Calculated properties

Task: estimate the optB88-vdW result for SnHg₃Pt₂ (R3m, no. 160).
Answer: density of states within about 0.2 eV of the Fermi energy 0.468 states/eV per atom

Task: estimate the PBE result for InPd₂Sb (Pmma, no. 51) ((010) biaxial strain, ε = +2%).
Answer: density of states within about 0.2 eV of the Fermi energy 0.497 states/eV per atom, E_strain 5.181 meV atom⁻¹ and mean in-plane stress (negative in compression) 1.796 GPa